First-principles data

According to DFT-PBEsol, the (110) surface of MgY2Sc (P4/mmm) (9.9 Å film) has a density of states within about 0.2 eV of the Fermi level of 1.768 states/eV per atom. At the hybrid DFT (HSE06) level, the (100) surface plane of Mo2As3 (P2_1/m, #11) (12.0 Å slab) shows a density of states within about 0.2 eV of the Fermi level of 0.181 states/eV per atom. According to hybrid DFT (HSE06), the (110) surface plane of Al4InY5 (P4/mmm, #123) (7.6 Å slab) has a density of states within about 0.2 eV of the Fermi level of 0.706 states/eV per atom. At the WC level, the (100) surface of BaMnRuP2 (I-4m2) (3.9 Å film) shows a density of states within about 0.2 eV of the Fermi level of 0.746 states/eV per atom, a spin polarisation near the Fermi level of -15.65 % and a largest spin moment on one atom of 3.306 μB.